rhombohedral CoCaF6 (#148) by r2SCAN+U and HSE06 -> electronic contribution to the dielectric constant 2.48, ionic dielectric constant 3.14, RI 1.58, linear birefringence 0.012, sub-gap reflectivity R 0.050, electronic polarizability αe 8.28 Å³ per formula unit
monoclinic Al4CaO7 (#15), p-type transport by HSE06 + SOC -> Seebeck coefficient S at T = 300 K and doping concentration 1e+18 cm⁻³ 672 uV/K, Seebeck coefficient S at T = 300 K and doping concentration 1e+19 cm⁻³ 474 uV/K, Seebeck coefficient S at T = 300 K and doping concentration 1e+20 cm⁻³ 276 uV/K, Seebeck coefficient S at T = 300 K and doping concentration 1e+21 cm⁻³ 75 uV/K
orthorhombic AgTbBaTe3 (#63) by r2SCAN+rVV10 and r2SCAN -> frequency of the strongest IR mode 101 1/cm, integrated IR intensity (strongest peak) 312 km/mol, infrared intensity sum 939 km/mol, ωLO,max 157 1/cm
orthorhombic In2Ca3O6 (#26) by r²SCAN -> refractive index na (E ∥ a) 2.007, nb 1.961, n (E ∥ c) 1.958
monoclinic WBaN3 (#12), p-type transport by r2SCAN + SOC (remark: The undoped crystal's own electrons and holes change the coefficient by 10 μV/K or more up to 10¹⁸ per cm³ at 900 K, and the second set's often at heavier doping and lower temperature too. Those values hang on the gap, and on giving electrons and holes the same relaxation time. r2SCAN usually makes a gap too narrow. HSE06 gives these bands a gap of 2.02 eV) -> Seebeck coefficient S at T = 900 K and doping concentration 1e+18 cm⁻³ 751 uV/K, Seebeck coefficient S at T = 900 K and doping concentration 1e+19 cm⁻³ 614 uV/K, Seebeck coefficient S at T = 900 K and doping concentration 1e+20 cm⁻³ 417 uV/K, Seebeck coefficient S at T = 900 K and doping concentration 1e+21 cm⁻³ 219 uV/K
monoclinic Ir2Ca2Si (#15), p-type transport by r2SCAN + SOC (remark: The undoped crystal's own electrons and holes change the coefficient by 10 μV/K or more up to 10²¹ per cm³ at 300 K, up to 10²¹ at 600 K and up to 10²¹ at 900 K, and the second set's often at heavier doping and lower temperature too. Those values, of which some even have their sign reversed, hang on the overlap, and on giving electrons and holes the same relaxation time. HSE06 gives these bands no gap) -> Seebeck coefficient S at T = 300 K and doping concentration 1e+18 cm⁻³ -9 uV/K, Seebeck coefficient S at T = 300 K and doping concentration 1e+19 cm⁻³ -9 uV/K, Seebeck coefficient S at T = 300 K and doping concentration 1e+20 cm⁻³ -10 uV/K, Seebeck coefficient S at T = 300 K and doping concentration 1e+21 cm⁻³ -13 uV/K
monoclinic Rb2H3PO8Se (#7), p-type transport by r2SCAN + SOC (remark: The holes are so heavy that they may hop rather than move in bands, which the calculation assumes) -> Seebeck coefficient S at T = 900 K and doping concentration 1e+18 cm⁻³ 823 uV/K, Seebeck coefficient S at T = 900 K and doping concentration 1e+19 cm⁻³ 624 uV/K, Seebeck coefficient S at T = 900 K and doping concentration 1e+20 cm⁻³ 426 uV/K, Seebeck coefficient S at T = 900 K and doping concentration 1e+21 cm⁻³ 227 uV/K
rhombohedral Te4O9 (#148), at 300 K by r2SCAN+rVV10 -> cubic force at classical thermal amplitudes (% of harmonic) 14, percentage contribution of four-phonon processes to the scattering of heat-carrying phonons 8, tunnelling contribution as a percentage of thermal conductivity 12